Simulation summary

Calculations on Mn2NbV3O12 in P1 with r²SCAN+U yield a magnetic moment of 0.00 μB per atom.
With r²SCAN+rVV10, we obtain for PbCl₃F₄ in P1̄, #2 an electrons per atom (filled shells, Pb 6s) of 0.9, a band centre from the Fermi level (filled shells, Pb 6s) of -8.86 eV, an electrons per atom (filled shells, Pb 6p) of 0.7, a band centre from the Fermi level (filled shells, Pb 6p) of -5.72 eV, an electrons per atom (filled shells, Cl 3p) of 4.8 and a band centre from the Fermi level (filled shells, Cl 3p) of -2.34 eV.
Calculations on Cu₂SrGeSe₄ in Ama2, #40 with r2SCAN yield an elastic constant (C44) of 19.9 GPa, an elastic constant (C55) of 26.5 GPa and an elastic constant (C66) of 22.1 GPa.
Calculations on AgGa4Al7 in P-3m1 with r2SCAN yield a unscreened plasma energy of free electrons of 9.41 eV, a least unscreened plasma energy over polarisations of 8.81 eV, a lowest plasmon of 14.70 eV, a plasmonic quality −ε1/ε2 at 633 nm of 2.5, a sunlight absorbed by an opaque piece of 9 % and a daylight through a 10 nm film of 8 %.